DFT results

We ran PBEsol on r2SCAN+rVV10 geometries on (111)-oriented polar orthorhombic Hf0.5Zr0.5O2 (space group Pca2_1) between short-circuited (0001)-oriented ruthenium electrodes (6 cation planes thick, ordered alloy, hcp Ru strained to fit the film, abrupt single-domain model, polarization counted from cubic fluorite, with 1/2 O added and 1/2 H added for each outermost cation at its top interface, polarized toward the top interface) (remark: not checked against measurements; the film became distorted at an interface) and found that its change in electron barrier height at the top interface relative to the stoichiometric interface is 0.53 eV. We ran TASK on r2SCAN+rVV10 geometries on (001)-oriented polar orthorhombic Hf0.5Zr0.5O2 (space group Pca2_1) between short-circuited (110)-oriented molybdenum electrodes (8 cation planes thick, ordered alloy, bcc Mo strained to fit the film, abrupt single-domain model, polarization counted from cubic fluorite, with 1/2 O removed and 1/2 F added for each outermost cation at its top interface, polarized toward the top interface) (remark: not checked against measurements) and found that its change in electron barrier height at the top interface relative to the stoichiometric interface is 0.14 eV.